MACE-MPA-0+D3(BJ) (machine-learned potential) gives PbGa2O4 (Fd-3m) a ΔE$_f$ of -1.70 eV/atom.

PBEsol predicts that tantalum incorporated on the scandium sublattice (TaSc) in Rh$_5$Sc$_2$B$_2$Ge (P4/mbm, #127) (substituted fraction x = 1/8) (remark: doubtful) has a ΔE$_{sub}$ of 1.78 eV.

HSE06 predicts that Mg$_2$SrF$_6$ (P-31m, #162) (remark: doubtful: it includes the strain energy of another functional's geometry) has a ΔE$_f$ of -3.83 eV/atom.

PBEsol gives Al$_4$ScY$_5$ (P4/mmm, #123) a bulk modulus K of 62 GPa.

rMGGAC gives the (100) surface of BeNaP (P4/nmm, #129) (13.1 Å thick layer) an electron affinity of 1.76 eV.

HSE06 predicts that the (100) surface of SnK$_2$Br$_4$ (C2/m, #12) (12.4 Å thick layer) has a calculated E$_g$^dir of 3.787 eV.

r²SCAN gives lead incorporated on the molybdenum sublattice (PbMo) (6-fold site) in ordered W$_{0.5}$Mo$_{4.5}$Ge$_3$ (C2, #5) (substituted fraction x = 1/18) a unit-cell parameter a of 11.00 angstrom, a unit-cell edge length b of 9.795 angstrom, a lattice parameter c of 5.270 angstrom, an average of the 6 shortest interatomic distances from the doping site of 2.913 angstrom and a volume change per atom of 3.943 %.

HLE16 predicts that Bi4SeTe5 (P2/m) has an energy at which optical absorption first reaches 10 per micrometre of 1.535 eV, a R at 589 nm of 60.07 %, a real part of the complex refractive index at 589 nm of 6.318, a real part of the complex refractive index at 193 nm of 0.736 and an Im(ñ) at 193 nm of 0.710.

PBEsol predicts that the (100) surface of Sc2ZrIn (I-4m2) (8.7 Å film) has an average DOS within approximately ±0.2 eV of the Fermi level of 1.469 states/eV per atom.

r²SCAN predicts that the (100) surface of In$_3$Mg$_8$ (C2/m, #12) (14.4 Å thick layer) has an average DOS within approximately ±0.2 eV of the Fermi level of 0.399 states/eV per atom.

HSE06 predicts that the (11-20) surface of ZrTa2SiC4 (P3m1) (6.7 Å film) has a calculated energy band gap of 0.74 eV.

r²SCAN gives NiPd$_4$Fe$_3$ (C2/m, #12) an average DOS within approximately ±0.4 eV of the Fermi level of 0.647 states/eV per atom, a spin polarisation near the Fermi level of -61.42 % and a largest local magnetic moment (spin contribution) of 3.478 μ_B.